| Formula | Space group | Theory | Result |
|---|---|---|---|
| Au1 Ti4 Zn5 | C2/m | r2SCAN | PDOS(EF) of titanium 3d orbitals per eV per atom of Ti 1.09; PDOS(EF) of gold 5d orbitals per eV per atom of Au 0.14; PDOS(EF) of zinc 3d orbitals per eV per atom of Zn 0.016 |
| Fr3 Se2 Te2 | P-1 | r2SCAN+rVV10 | PDOS(EF) of tellurium 5s orbitals per eV per atom of Te 0.010; PDOS(EF) of tellurium 5p orbitals per eV per atom of Te 0.75; PDOS(EF) of selenium 4p orbitals per eV per atom of Se 1.23 |
| hcp Ag | P6₃/mmc | r2SCAN | PDOS(EF) of silver 4d orbitals per eV per atom of Ag 0.037 |
| As1 Cl1 S1 Sn3 | P2₁/m | r2SCAN+rVV10 | PDOS(EF) of tin 5s orbitals per eV per atom of Sn 0.002; PDOS(EF) of tin 5p orbitals per eV per atom of Sn 0.007; PDOS(EF) of arsenic 4s orbitals per eV per atom of As 0.002; PDOS(EF) of arsenic 4p orbitals per eV per atom of As 0.003; PDOS(EF) of sulfur 3p orbitals per eV per atom of S 0.002; PDOS(EF) of chlorine 3p orbitals per eV per atom of Cl 0.00 |